Simulation summary

r2SCAN+SOC run on SnCa2Se4 (Cmmm, no. 65) finished: valence-band spin splitting Δ_v = 0.00 meV, k-linear spin-splitting coefficient of the valence band = 0.00 eV Å, CB spin splitting = 0.00 meV, SOC-induced spin-splitting parameter α (conduction band) = 0.00 eV Å
r2SCAN+SOC run on IrRbSe2 (P-3m1, no. 164) finished: valence-band spin splitting Δ_v = 0.00 meV, k-linear spin-splitting coefficient of the valence band = 0.00 eV Å, CB spin splitting = 0.00 meV, SOC-induced spin-splitting parameter α (conduction band) = 0.00 eV Å